CsLiOsO4 (space group I-4) was studied in MACE-MPA-0 (machine-learned potential), where its shear modulus (Hill average) equals 8.83 GPa, its Young's modulus (Hill average) equals 23.55 GPa, its elastic constant C11 equals 43.86 GPa, its elastic constant C12 equals 7.09 GPa, its elastic constant C13 equals 17.96 GPa and its elastic constant C33 equals 38.46 GPa.